Computed values

Within MACE-MPA-0 (machine-learned potential), PbAl2ZrO6 (space group #123) is found to have a V/N of 10.6 Å³/atom.
Within PET-OMat-S (machine-learned potential), TaWIr3Co3 (space group #38) (20 GPa) is found to have a V/N of 12.8 Å³/atom.